Calculated properties

| Formula | Space group | System | Functional | Result |
|---|---|---|---|---|
| orthorhombic CsUAuSe$_{3}$(110) surface | Cmcm | 4.0 Å film | DFT-PBEsol | average nearest-neighbour interatomic distance 2.665 Å; slab thickness between the outermost nuclei 2.603 Å; minimum distance between any two atoms 2.452 Å |
| cubic CoCu$_{2}$(111) surface | Fm$\bar{3}$m | 12.5 Å film | DFT-PBEsol | average nearest-neighbour interatomic distance 2.324 Å; slab thickness between the outermost nuclei 10.46 Å; minimum distance between any two atoms 2.269 Å |
| rhombohedral Pt$_{2}$NiGe$_{4}$(11$\bar{2}$0) surface | R$\bar{3}$m | 3.9 Å film | DFT (r2SCAN) | average nearest-neighbour interatomic distance 2.379 Å; slab thickness between the outermost nuclei 2.559 Å |
| rhombohedral KNbO$_{3}$(10$\bar{1}$1) surface | R$\bar{3}$ | 9.1 Å film | DFT (r2SCAN) | average nearest-neighbour interatomic distance 2.035 Å; slab thickness between the outermost nuclei 8.872 Å; minimum distance between any two atoms 1.771 Å |